Simulation summary

Sn on Ga's site with added H near the interface of amorphous SiO2 on amorphous InGaZnO4, 0.2 Å into the amorphous InGaZnO4 from interface 1 by r²SCAN (remark: one site in one model; shallow levels aren't counted) -> Fermi-level-independent charge state in the band gap of amorphous InGaZnO4 2 e
interstitial H near the interface of amorphous HfO2 on amorphous InGaZnO4, 5.8 Å into the amorphous InGaZnO4 from interface 1, bonded to 1 O at charge +1, bonded to 1 Ga + 1 In + 1 Zn at charge -1 by r²SCAN (remark: one site in one model; shallow levels aren't counted) -> Fermi-level-independent charge state in the band gap of amorphous InGaZnO4 1 e
an O vacancy near the interface of amorphous Al2O3 on amorphous InGaZnO4, 0.2 Å into the amorphous InGaZnO4 from interface 1, at a site bonded to 1 Al + 1 Ga + 1 Zn by r²SCAN (remark: one site in one model; shallow levels aren't counted; a lower structure may be missing) -> Fermi-level-independent charge state in the band gap of amorphous InGaZnO4 2 e